Simulation summary

Task: estimate the r2SCAN+rVV10 result for the CdCs2GeTe4 (110) surface [C2].
Answer: surface energy 0.18 J/m²

Q: What does DFT-r2SCAN give for the ordered Sn0.3Ge0.5Si0.2O2 (021) surface [P2]?
A: The surface energy is 1.33 J/m².

Task: estimate the DFT-r2SCAN result for the Ti7AlNaO16 (011) surface [Pmm2] (remark: perhaps lowered by a distortion).
Answer: surface energy 0.52 J/m²

Q: What does DFT-r2SCAN give for the MgDyB4 (001) surface [Cmmm]?
A: The surface energy is 2.48 J/m².

Task: estimate the DFT-r2SCAN result for the (310) surface of Sc5SiSe4 [I4/m].
Answer: surface energy 0.63 J/m²

Task: estimate the DFT-r2SCAN result for the Ti2GaNi4Li5O12 (101) surface [C2].
Answer: surface energy 0.92 J/m²

Task: estimate the DFT-r2SCAN result for the (100) surface of Pt2GeP2S [P21] (remark: may be polar).
Answer: surface energy 1.45 J/m²

Task: estimate the DFT-r2SCAN result for the (11-20) surface of Ni2Be2Si [P3m1] (no spin).
Answer: surface energy 2.08 J/m²

Task: estimate the DFT-r2SCAN result for the Ni2BaGe (0001) surface [P6_3/mmc] (alternate slab termination, spin-restricted).
Answer: surface energy 0.99 J/m²

Q: What does DFT-r2SCAN give for the (110) surface of CdAs2 [I4122]?
A: The surface energy is 0.60 J/m².

Task: estimate the DFT-r2SCAN result for the GaGeP (10-11) surface [P3m1].
Answer: surface energy 1.10 J/m²

Q: What does DFT-PBEsol give for the (10-10) surface of Hf5OsGe3 [P63/mcm]?
A: The surface energy is 1.32 J/m².

Task: estimate the r2SCAN+rVV10 result for the (101) surface of GeTe4 [I-42d] (remark: perhaps lowered by a distortion).
Answer: surface energy 0.33 J/m²

Task: estimate the DFT-r2SCAN result for the BiNb6 (001) surface [P4/nmm].
Answer: surface energy 0.13 J/m²

Q: What does DFT-r2SCAN give for the Re2WTi (331) surface [Fm-3m]?
A: The surface energy is 3.65 J/m².

Task: estimate the DFT-PBEsol result for the GaPtLi (11-20) surface [P-3m1].
Answer: surface energy 1.20 J/m²